## monoclinic ordered Zr1.5Ti0.5PTe2 (space group Pm, no. 6), on the lattice of Zr3TiP2Se4
rVV10 results
computed bandgap energy: 0.00 eV

## tetragonal MgHg2Te3 (space group I-4m2, no. 119), on the lattice of CdHg2Te3
DFT-r2SCAN results
mean nearest-neighbour (NN) spacing: 2.834 angstrom
avg. NN distance at the Mg site (4 neighbors): 2.813 angstrom

## GaIn2As2Sb (space group I-4m2)
DFT (LDA) results
remark: without LO-TO splitting
maximum zone-center phonon frequency (no LO-TO splitting): 239 cm⁻¹

## tetragonal Na2YbCl4 (space group I4/mmm, no. 139)
DFT-HSE06 results
enthalpy of formation: -2.03 eV/atom

## orthorhombic ordered Hf0.5Zr0.5AuAl (space group Amm2, no. 38)
r2SCAN+D3(BJ) results
V/N: 18.2 Å^3/atom

## trigonal Ta4Nb2C3 (space group P31m, no. 157)
DFT-r2SCAN results
D(E) averaged from about 0.2 eV below to about 0.2 eV above EF: 0.249 states/eV per atom

## rhombohedral Tl3AsSe3 (space group R3m, no. 160)
PET-OMAD-S (machine-learned potential) results
enthalpy of formation: -0.26 eV/atom

## orthorhombic MnFe2 (space group Cmcm, no. 63), -2.4% biaxial strain in the (100) plane
DFT (LDA) results
D(E) averaged from about 0.2 eV below to about 0.2 eV above EF: 1.101 states/eV per atom

## monoclinic SiSSe (space group C2/m, no. 12), -3% biaxial strain in the (001) plane
DD-r2SCANH results
computed smallest direct gap: 4.571 eV

## SrIn2P2 (space group R-3m)
DFT-r2SCAN results
harmonic average of the effective mass of holes over crystal directions: 0.143 m₀

## cubic AgTl2AlF6 (space group Fm-3m, no. 225)
DD-RSH-CAM results
computed smallest direct gap: 7.015 eV

## cubic Ta3Mo5 (space group Im-3m, no. 229)
DFT-PBEsol results
lowest optical phonon frequency at Γ (imaginary shown as negative): 141.2 cm⁻¹
electron-phonon mass enhancement parameter λ: 0.236
mean free path le of conduction electrons at 300 K: 19.07 nm

## tetragonal MgSnO2 (space group I4mm, no. 107), +1% biaxial strain in the (100) plane
PET-OMat-S+D3(BJ) (machine-learned potential) results
V/N: 17.1 Å^3/atom

## rhombohedral Sc2BaSnO6 (space group R3, no. 146), on the lattice of Sc2PbSnO6
DFT-HSE06 results
computed smallest direct gap: 4.807 eV

## In2CO (space group R-3m)
DFT-PBEsol results
lowest optical phonon frequency at Γ (imaginary shown as negative): 47.82 cm⁻¹

## rhombohedral ordered ZnS0.6Se0.4 (space group R-3m, no. 166)
DFT-PBEsol results
enthalpy of formation: -0.49 eV/atom

## tetragonal Nb2Pd (space group I4/mcm, no. 140)
AM05 results
remark: doubtful: the average over energy may be far from the value at the Fermi level itself, and can even change the other way
D(E) averaged from about 0.2 eV below to about 0.2 eV above EF: 1.131 states/eV per atom

## tetragonal NaAgMgSnS4 (space group I-4, no. 82)
DFT-r2SCAN results
V/N: 24.8 Å^3/atom

## trigonal K3LuNb2O8 (space group P-3m1, no. 164)
DFT-PBEsol results
remark: doubtful
harmonic average of the effective mass of holes over crystal directions: 4.292 m₀

## tetragonal SiAs (space group I4mm, no. 107)
DFT-PBEsol results
V/N: 18.1 Å^3/atom

## Sr4NiPtCu2P4 (space group Imm2), +2% biaxial strain in the (001) plane
r2SCAN-L results
remark: doubtful
D(E) averaged from about 0.4 eV below to about 0.4 eV above EF: 0.325 states/eV per atom

## chalcopyrite MgGeP2
r2SCAN-L results
enthalpy of formation: -0.38 eV/atom

## orthorhombic Mn3Mo (space group Immm, no. 71)
DFT-r2SCAN results
remark: doubtful
lowest optical phonon frequency at Γ (imaginary shown as negative): 122.3 cm⁻¹

## hexagonal PtTe (space group P63/mmc, no. 194)
DFT-HSE06 results
lowest optical phonon frequency at Γ (imaginary shown as negative): 36.31 cm⁻¹

## orthorhombic ZnB2O4 (space group Cccm, no. 66)
B3LYP results
computed bandgap energy: 5.39 eV

## orthorhombic In2AlAs3 (space group Imm2, no. 44), on the lattice of In2AlP3
B3LYP results
computed smallest direct gap: 2.040 eV

## monoclinic In3Se2S2 (space group C2/m, no. 12), -1.5% biaxial strain in the (001) plane
PET-OMat-S (machine-learned potential) results
remark: without LO-TO splitting
maximum zone-center phonon frequency (no LO-TO splitting): 217 cm⁻¹

## orthorhombic V3C (space group Cmcm, no. 63)
r2SCAN+D3(BJ)-ATM results
enthalpy of formation: -0.44 eV/atom

## W4Cu (space group I4/m)
DFT-PBEsol results
K0: 280 GPa

## tetragonal BaNiGe (space group P4/nmm, no. 129)
DFT-PBEsol results
ν_VRH: 0.249
polycrystalline P-wave velocity: 2.680 km s⁻¹
transverse wave speed cT in a polycrystalline solid: 1.550 km s⁻¹
Debye temperature (elastic): 171.6 K

## tetragonal ordered In0.5Al0.5P (space group I-42d, no. 122), +3% biaxial strain in the (001) plane, other dimensions held
GFN1-xTB (tight binding) results
lowest optical phonon frequency at Γ (imaginary shown as negative): 77.19 cm⁻¹

## PtNiCu2 (space group P4/mmm)
PET-OMat-S (machine-learned potential) results
remark: without LO-TO splitting
maximum zone-center phonon frequency (no LO-TO splitting): 237 cm⁻¹